We ran PBEsol on ferroelectric orthorhombic hafnia (+2.4% (001) biaxial strain, out-of-plane dimension fixed) and found that its orientationally averaged effective hole mass (harmonic average) is 1.880 m0 and its average in-plane normal stress (+ tensile, − compressive) is 11.33 GPa. We ran PBE on GaAl3N4 [#215] ([001]–[110] shear strain: +5.4%) and found that its orientationally averaged effective hole mass (harmonic average) is 0.668 m0.